1. Co-Pd compound Co5Pd (R32), uniaxial strain ∥ [1-100]: -3%: PBEsol (remark: doubtful) strain-induced change in total energy 9.460 meV atom⁻¹
2. zinc-blende AlP (F-43m), uniaxial strain ∥ [001]: +0.75%: LDA strain-induced change in total energy 0.286 meV atom⁻¹, σ_uniaxial (tensile > 0) 0.650 GPa
3. cesium rubidium hydride CsRb3H4 (Pm-3m), uniaxial strain ∥ [110]: +0.75%: PBE strain-induced change in total energy -0.039 meV atom⁻¹, σ_uniaxial (tensile > 0) 0.139 GPa
4. ZrTi3N4 (Pm-3m), +1% uniaxial strain along [001]: GFN1-xTB (tight binding) strain-induced change in total energy 1.088 meV atom⁻¹, σ_uniaxial (tensile > 0) 3.237 GPa
5. zirconium scandium indium carbide ZrScInC (P-6m2), biaxially strained by -3% in the (10-10) plane, cell otherwise fixed: PET-MAD-S 1.6 (machine-learned potential) strain-induced change in total energy 25.27 meV atom⁻¹, half-trace of the in-plane stress tensor (compression negative) -7.749 GPa
6. karrooite (MgTi2O5) (Cmcm), +1.5% biaxial strain in the (001) plane: PET-MAD-S 1.6+D3(BJ) (machine-learned potential) strain-induced change in total energy 5.572 meV atom⁻¹, half-trace of the in-plane stress tensor (compression negative) 5.183 GPa
7. Au-Pd-Sn compound Au3PdSn4 (P2/m), uniaxial strain ∥ [100]: +2%: PET-OMat-S (machine-learned potential) strain-induced change in total energy 2.223 meV atom⁻¹, σ_uniaxial (tensile > 0) 1.470 GPa
8. tungsten molybdenum sulfide WMoS4, isolated sheet, uniaxial strain εyy = +6%, y in-plane and ⊥ shortest lattice vector: PBEsol strain-induced change in total energy 39.15 meV atom⁻¹, 2D uniaxial stress σ (positive in tension) 7.039 N/m
9. SnSi4Ge11 (Pm), under biaxial strain of -1% in the (010) plane: r²SCAN strain-induced change in total energy 2.791 meV atom⁻¹, half-trace of the in-plane stress tensor (compression negative) -1.833 GPa
10. zinc-blende GaAs (F-43m), +4.5% shear, axes [110] and [001]: bond-order (force field) strain-induced change in total energy 6.870 meV atom⁻¹, shear stress component 2.152 GPa
11. potassium lithium tantalum oxide KLiTa2O6 (R3), under biaxial strain of -1.5% in the (0001) plane: SevenNet-l3i5 (machine-learned potential) strain-induced change in total energy 2.814 meV atom⁻¹, half-trace of the in-plane stress tensor (compression negative) -2.349 GPa
12. α-LiAlO2, under biaxial strain of -1.2% in the (0001) plane: PBEsol strain-induced change in total energy 3.988 meV atom⁻¹, half-trace of the in-plane stress tensor (compression negative) -6.236 GPa
13. InGaAsSb (R3m), -1% uniaxial strain along [0001]: PET-OMat-S (machine-learned potential) strain-induced change in total energy 0.701 meV atom⁻¹, σ_uniaxial (tensile > 0) -0.748 GPa
14. CdZnSeTe (R3m), under biaxial strain of +1.2% in the (10-10) plane: PBE strain-induced change in total energy 1.755 meV atom⁻¹, half-trace of the in-plane stress tensor (compression negative) 0.810 GPa
15. Mg6SeTe5 (Cmmm), under biaxial strain of +2.4% in the (001) plane: MACE-MPA-0 (machine-learned potential) strain-induced change in total energy 6.102 meV atom⁻¹, half-trace of the in-plane stress tensor (compression negative) 1.472 GPa
16. beta-NaS (P63/mmc), +1% biaxial strain in the (0001) plane: PET-OMat-S (machine-learned potential) strain-induced change in total energy 0.986 meV atom⁻¹, half-trace of the in-plane stress tensor (compression negative) 0.684 GPa